Relaxed structures from a DFT study of a Si vacancy near the interface of SiO2 on 4H-SiC(1-100)

They can include metastable forms and reference structures, such as a clean host or a free molecule. Learned potentials proposed many of the starting structures, and made any amorphous part.

A periodic cell (C160H8O138Si223, charge -1, net moment 3 μB), relaxed in HSE06:
529
Lattice="12.3112 10.0772 0 -12.3112 10.0772 0 -0.1149 0.7693 25.09" pbc="T T T"
Si -4.681 5.168 0.197
Si 4.533 5.28 0.186
C -4.54 7.073 0.207
C 7.771 7.072 0.21
C -7.698 7.194 0.165
C 4.614 7.194 0.165
H -9.269 10.029 0.186
H 3.044 10.028 0.182
Si -4.682 15.244 0.202
Si 4.533 15.358 0.187
Si 1.485 5.295 0.329
C 1.497 7.185 0.252
Si 1.485 15.372 0.331
C 1.497 17.262 0.253
Si -1.558 5.146 0.369
C -1.563 7.038 0.378
Si -1.557 15.223 0.372
C -1.563 17.115 0.381
Si 3.032 2.786 1.132
C -3.155 4.542 1.141
Si -9.247 7.763 1.143
Si -6.138 7.771 1.065
Si 3.064 7.763 1.143
Si 6.173 7.771 1.066
Si 6.103 12.769 1.15
Si 3.033 12.863 1.133
C -3.154 14.619 1.143
C -6.232 14.654 1.062
C 6.081 14.655 1.06
Si -0.011 2.65 1.173
Si -3.121 2.697 1.241
C -0.005 4.536 1.186
C 3.04 4.679 1.194
Si -3.091 7.757 1.211
Si -0.025 7.761 1.196
Si 9.22 7.757 1.213
C -9.261 9.631 1.209
C -0.07 9.639 1.206
C 3.051 9.631 1.206
C -6.138 9.655 1.171
C -3.113 9.653 1.193
C 6.176 9.655 1.171
C 9.199 9.653 1.196
Si -0.01 12.726 1.172
Si -6.209 12.769 1.15
Si -3.12 12.774 1.241
C -0.005 14.613 1.188
C 3.041 14.757 1.195
Si -0.025 17.837 1.198
C -0.07 19.716 1.21
C 1.535 2.087 2.038
Si -7.712 10.281 2.033
Si 4.6 10.281 2.03
C -7.755 12.179 2.011
C 1.536 12.165 2.038
C 4.557 12.18 2.01
C -1.563 2.081 2.082
Si -10.805 10.272 2.054
Si -4.642 10.268 2.1
Si -1.582 10.264 2.107
Si 1.506 10.272 2.051
Si 7.671 10.267 2.103
Si 10.729 10.264 2.11
C -4.674 12.164 2.075
C -1.562 12.158 2.081
C 7.638 12.163 2.077
Si -6.196 5.218 2.882
Si -3.127 5.213 2.926
Si 6.114 5.218 2.883
C -6.157 7.117 2.859
C 3.059 7.139 2.926
C 6.154 7.117 2.86
Si -3.127 15.289 2.927
C 3.059 17.216 2.927
Si -0.024 5.202 2.959
Si 3.05 5.252 2.958
C -3.099 7.108 2.957
C -0.021 7.102 2.951
Si -0.023 15.278 2.96
Si 3.05 15.329 2.959
C -3.099 17.185 2.959
C -0.02 17.179 2.953
Si -1.566 2.705 3.842
Si 1.518 2.708 3.822
C -4.663 4.594 3.806
C -1.58 4.591 3.821
C 1.516 4.597 3.846
C 4.59 4.601 3.809
Si -4.643 7.736 3.819
Si -1.559 7.733 3.846
Si 1.518 7.749 3.833
Si 7.667 7.735 3.82
Si -7.701 7.753 3.79
Si 4.609 7.753 3.79
C -10.806 9.635 3.828
C -7.711 9.641 3.81
C -4.641 9.624 3.848
C 1.506 9.636 3.823
C 4.603 9.642 3.804
Si -7.736 12.787 3.803
Si -4.655 12.784 3.836
Si -1.565 12.781 3.842
Si 1.518 12.784 3.823
Si 4.575 12.787 3.803
Si 7.655 12.784 3.836
C -4.664 14.672 3.806
C -1.58 14.669 3.822
C 1.517 14.674 3.848
C 4.591 14.679 3.809
Si -1.559 17.809 3.846
Si 1.518 17.824 3.833
C -1.571 9.622 3.856
C 7.673 9.624 3.853
C 10.741 9.62 3.861
Si -0.027 0.184 4.727
C -0.025 2.081 4.711
Si -9.259 10.261 4.703
Si -6.182 10.264 4.713
Si -3.106 10.259 4.735
Si -0.027 10.262 4.726
Si 3.055 10.262 4.697
Si 6.127 10.264 4.713
Si 9.207 10.259 4.739
C -9.263 12.157 4.699
C -6.196 12.158 4.692
C -3.108 12.158 4.716
C -0.025 12.16 4.711
C 3.049 12.159 4.699
C 6.116 12.158 4.692
C 9.204 12.156 4.718
Si -4.65 5.227 5.59
Si -1.573 5.227 5.601
Si 1.507 5.228 5.621
Si 4.59 5.228 5.587
C -7.71 7.124 5.574
C -4.641 7.118 5.591
C -1.563 7.115 5.613
C 1.513 7.121 5.611
C 4.6 7.123 5.573
C 7.668 7.118 5.592
Si -4.651 15.303 5.59
Si -1.572 15.302 5.603
Si 1.508 15.303 5.623
Si 4.591 15.305 5.587
C -1.563 17.193 5.614
C 1.514 17.198 5.611
Si -0.034 2.707 6.484
C -3.106 4.591 6.479
C -0.042 4.594 6.496
C 3.054 4.592 6.492
Si -6.174 7.746 6.475
Si -3.101 7.747 6.496
Si -0.03 7.746 6.51
Si 3.059 7.745 6.488
Si 6.133 7.746 6.476
C -9.263 9.631 6.478
C -6.178 9.633 6.48
C -3.1 9.634 6.49
C -0.029 9.631 6.489
C 3.054 9.633 6.462
C 6.133 9.633 6.48
C 9.215 9.632 6.503
Si -9.267 12.782 6.47
Si -6.184 12.781 6.461
Si -3.099 12.781 6.494
Si -0.034 12.783 6.489
Si 3.042 12.781 6.473
Si 6.124 12.781 6.461
Si 9.21 12.782 6.492
C -6.191 14.669 6.464
C -3.107 14.673 6.48
C -0.042 14.675 6.497
C 3.056 14.674 6.494
C 6.122 14.669 6.464
Si -3.104 17.821 6.492
Si -0.029 17.818 6.506
Si 3.062 17.819 6.484
C -0.029 19.706 6.497
C -7.722 12.154 7.322
C -4.647 12.158 7.35
C 4.589 12.155 7.324
C 7.664 12.157 7.349
C -1.56 2.087 7.391
C 1.497 2.078 7.352
Si -10.803 10.261 7.373
Si -7.72 10.26 7.353
Si -4.633 10.262 7.374
Si -1.55 10.27 7.398
Si 1.502 10.264 7.372
Si 4.585 10.258 7.356
Si 7.672 10.264 7.37
Si 10.752 10.266 7.395
C -1.561 12.167 7.389
C 1.499 12.158 7.351
C -6.165 7.118 8.241
C 6.142 7.117 8.242
Si -6.191 15.303 8.232
Si 6.123 15.303 8.233
Si -3.104 5.226 8.259
Si -0.051 5.226 8.28
Si 3.054 5.22 8.279
C -3.103 7.109 8.263
C -0.039 7.111 8.286
C 3.064 7.104 8.266
Si -3.104 15.308 8.261
Si -0.051 15.298 8.285
Si 3.055 15.302 8.281
C -3.103 17.202 8.264
C -0.038 17.195 8.287
C 3.065 17.197 8.267
Si 1.486 2.697 9.12
C -4.656 4.592 9.091
C 1.488 4.584 9.143
Si -7.687 7.733 9.138
Si 4.615 7.736 9.139
Si -4.63 7.754 9.147
Si 7.673 7.75 9.146
C -10.811 9.627 9.15
C -7.718 9.616 9.116
C -4.638 9.638 9.144
C -1.685 9.582 9.091
C 1.635 9.571 9.061
C 4.606 9.619 9.12
C 7.685 9.635 9.139
Si -7.718 12.781 9.075
Si -4.646 12.784 9.119
Si 1.486 12.758 9.127
Si 4.591 12.781 9.077
Si 7.663 12.785 9.118
C -4.658 14.674 9.09
C 1.497 14.671 9.141
Si 1.514 17.817 9.15
Si -1.56 2.713 9.18
C -1.585 4.602 9.206
C 4.608 4.591 9.162
Si 1.502 7.746 9.158
Si -1.573 7.752 9.188
C 10.758 9.636 9.171
Si -1.559 12.776 9.185
C -1.593 14.689 9.204
C 4.61 14.672 9.162
Si -1.582 17.823 9.181
C -9.26 12.121 9.901
C -6.204 12.147 9.949
C 3.058 12.125 9.908
Si -9.252 10.226 10
Si 3.048 10.23 10.011
Si -6.184 10.264 9.985
Si 6.131 10.265 9.985
Si 9.219 10.274 10.039
C 6.111 12.148 9.95
C -3.121 12.162 10.017
C 9.196 12.156 10.011
C -0.015 2.092 10.096
Si -3.077 10.282 10.053
C -0.016 12.36 10.113
Si -0.023 20.345 10.077
Si -4.662 5.238 10.835
Si -4.665 15.313 10.835
Si 1.477 5.237 10.91
C -7.644 7.115 10.922
C -4.629 7.136 10.93
C 1.51 7.123 10.932
C 4.66 7.115 10.925
C 7.677 7.136 10.929
Si 1.476 15.309 10.912
C 1.517 17.204 10.927
Si 4.644 5.222 10.971
Si -1.595 5.26 11.012
C -1.602 7.149 10.989
Si -1.595 15.332 11.014
Si 4.646 15.298 10.972
C -1.603 17.229 10.987
Si -9.278 12.776 11.596
Si 3.029 12.778 11.601
C 3.03 4.584 11.729
C 6.14 9.682 11.75
Si -6.245 12.755 11.698
Si 6.065 12.754 11.701
C 3.033 14.669 11.734
C -3.193 4.564 11.773
Si 3.099 7.701 11.767
Si -6.133 7.807 11.822
Si -0.039 7.767 11.819
Si 6.17 7.809 11.82
C -9.238 9.567 11.781
C 3.074 9.571 11.789
C -6.177 9.68 11.751
C -3.094 9.704 11.839
C 9.221 9.697 11.829
Si -3.101 12.767 11.785
Si 9.208 12.764 11.781
C -6.108 14.628 11.842
C -3.197 14.646 11.775
C 6.207 14.627 11.843
Si -0.032 17.839 11.801
Si 3.111 17.772 11.763
Si -0.014 2.745 11.908
C -0.048 4.632 11.912
Si -3.132 7.83 11.865
Si -0.018 12.826 11.925
C -0.049 14.74 11.938
Si -3.14 17.898 11.863
C -0.02 19.703 11.875
C -0.024 9.563 12.126
C 1.614 2.046 12.639
Si -7.721 10.28 12.635
Si 4.589 10.281 12.638
C 1.614 12.141 12.647
C -7.799 12.17 12.574
C -4.712 12.203 12.623
C 4.513 12.173 12.581
C 7.602 12.201 12.623
C -1.577 2.085 12.7
Si -10.741 10.22 12.675
Si 1.574 10.238 12.697
Si -4.665 10.336 12.658
Si 7.646 10.335 12.656
C -1.585 12.181 12.717
Si -1.563 10.31 12.814
Si 10.762 10.292 12.782
O -3.617 4.943 13.127
O -3.623 15.025 13.129
O 3.271 6.92 13.219
O 3.284 17.005 13.217
O -0.103 7.05 13.304
O -0.078 17.195 13.309
Si 2.979 5.332 13.431
O 6.384 7.51 13.45
Si 2.985 15.415 13.436
O -5.925 7.506 13.452
O -3.341 7.573 13.498
Si -5.163 14.525 13.502
Si 7.154 14.524 13.5
O -3.342 17.649 13.495
Si 0.074 5.471 13.603
Si 0.081 15.6 13.613
H -1.641 2.48 13.722
H -1.66 12.58 13.736
O 2.12 2.518 13.921
O 2.12 12.635 13.925
O -5.005 12.916 13.862
O 7.316 12.914 13.861
H -7.687 9.832 14.041
H 4.653 9.833 14.042
Si -8.553 12.856 14.104
Si 3.757 12.864 14.11
O 1.558 5.225 14.179
O -10.58 9.716 14.209
O -4.721 9.733 14.175
O 7.612 9.732 14.173
O 1.848 9.797 14.249
O 1.564 15.346 14.188
O 3.994 4.402 14.307
Si -4.653 8.109 14.32
Si 7.655 8.106 14.318
O 3.999 14.489 14.314
O 10.826 9.841 14.362
O -1.596 9.909 14.423
O -0.92 5.034 14.801
O -5.677 5.119 14.84
O -5.686 15.2 14.839
O -0.915 15.192 14.819
O -8.123 12.167 15.475
O 4.183 12.17 15.481
Si 1.781 9.041 15.662
O 2.797 17.823 15.742
Si 1.768 19.082 15.652
O 2.789 7.76 15.754
O -4.641 7.836 15.917
O 7.654 7.834 15.914
O 0.24 8.585 15.902
Si -1.14 9.445 15.901
Si -1.122 19.493 15.885
O 0.243 18.611 15.954
Si -0.976 4.664 16.37
Si -0.962 14.764 16.374
Si -6.207 15.246 16.361
Si 6.11 15.239 16.361
O -1.302 3.083 16.479
O -7.228 6.415 16.455
O 5.076 6.42 16.458
O -1.269 13.176 16.45
O -2.33 8.664 16.643
O -2.35 18.75 16.596
O -10.017 10.101 16.737
Si -8.317 7.531 16.825
Si 3.989 7.539 16.83
O 2.282 10.094 16.802
O 11.511 10.686 16.812
O -0.807 10.694 16.857
Si -8.112 12.92 16.905
Si 4.201 12.92 16.912
O -6.83 13.873 16.947
O 5.487 13.868 16.947
O 2.953 3.85 17.107
O 0.446 4.913 17.144
O -2.18 5.444 17.093
O -7.678 9.027 17.084
O 4.636 9.033 17.094
O 2.962 13.935 17.118
O -2.175 15.515 17.113
O -4.88 5.26 17.233
Si -3.796 8.351 17.237
Si 8.508 8.354 17.226
O 0.459 15.009 17.151
O -4.881 15.342 17.23
Si -0.614 2.024 17.483
Si -0.61 12.125 17.486
O 0.935 2.414 17.72
Si -8.71 10.153 17.703
Si 3.609 10.155 17.733
O 0.939 12.507 17.733
Si 1.53 3.916 17.844
O -8.118 11.648 17.914
O 4.201 11.653 17.927
Si 1.538 14.006 17.852
Si -3.516 5.527 17.999
O -4.527 9.633 17.971
O 7.79 9.639 17.964
Si -3.52 15.607 18.003
O 3.265 7.121 18.224
O 3.266 17.191 18.216
O -3.648 7.131 18.333
O -3.644 17.217 18.323
O -1.267 2.134 18.948
O -1.278 12.266 18.943
O -3.441 4.363 19.144
O -9.111 9.607 19.177
O 3.24 9.609 19.215
O -3.458 14.449 19.155
O 1.802 4.321 19.382
O 1.808 14.414 19.389
Si -4.298 10.207 19.504
Si 8.014 10.206 19.501
Si -8.972 8.031 19.55
Si 3.35 8.026 19.564
O -2.727 9.803 19.644
O 9.583 9.798 19.646
O -4.432 11.867 19.788
O 7.881 11.866 19.785
O -7.499 7.785 20.154
O 4.821 7.753 20.164
Si -3.77 13.334 20.32
Si 8.546 13.333 20.314
O -0.607 8.188 20.366
O -0.61 18.261 20.363
Si -1.038 2.174 20.547
O 2.089 7.637 20.467
O -5.305 9.321 20.475
O 7.003 9.319 20.466
Si -1.041 12.268 20.542
O 2.085 17.716 20.461
Si -1.638 9.396 20.759
Si -1.643 19.465 20.764
Si 1.203 4.35 20.88
Si 1.205 14.433 20.885
O 0.183 3.105 21.034
O 0.183 13.191 21.038
O -2.418 2.806 21.096
O 0.405 5.759 21.054
Si 0.623 7.366 21.075
Si -6.208 8.077 21.074
Si 6.109 8.072 21.077
O -0.786 10.749 21.05
O 11.52 10.737 21.073
O -2.422 12.888 21.103
O 0.404 15.839 21.063
Si 0.621 17.445 21.075
O -5.388 6.685 21.253
O 6.94 6.689 21.261
O -4.543 14.265 21.442
O 7.775 14.271 21.432
O 2.43 4.155 21.955
O -2.623 8.982 21.963
O 9.68 8.966 21.961
O 2.432 14.235 21.958
Si -4.517 5.656 22.168
Si -4.514 15.726 22.177
O -3.079 6.436 22.354
O -3.072 16.497 22.368
O -6.829 8.355 22.533
O 5.488 8.36 22.534
O 0.639 7.903 22.585
O 0.637 17.989 22.583
Si -2.935 7.895 23.081
O -9.372 8.983 23.14
O 2.94 8.983 23.139
Si -2.933 17.961 23.086
Si 2.741 4.515 23.504
Si 2.742 14.594 23.506
Si -7.834 8.938 23.63
Si 4.479 8.938 23.63
O -4.993 5.473 23.72
Si 1.412 8.798 23.663
O -11.543 10.308 23.706
O 0.765 10.305 23.701
O -4.997 15.548 23.726
Si 1.411 18.877 23.665
O 4.091 5.424 23.766
O -7.337 10.499 23.753
O 4.975 10.499 23.755
O 4.092 15.502 23.767
O 1.458 5.426 23.921
O -4.306 8.24 23.923
O 8.007 8.233 23.926
O 10.496 10.947 23.915
O -4.659 10.981 23.879
O -1.815 10.95 23.912
O 7.654 10.978 23.88
O 1.459 15.505 23.922
H -1.623 5.501 24.047
H -1.62 15.583 24.05
O -1.663 8.113 24.063
O -1.661 18.189 24.066
Si -0.327 1.039 24.586
O 2.859 3.269 24.575
Si -0.327 11.116 24.584
Si -6.133 11.198 24.572
Si 6.18 11.197 24.573
Si -3.238 11.287 24.622
Si 9.074 11.285 24.624
O 2.86 13.347 24.576
O -0.091 2.655 24.784
O -0.09 12.732 24.783
O -6.348 12.804 24.762
O 5.967 12.804 24.761
O -3.227 12.907 24.83
O 9.085 12.904 24.831
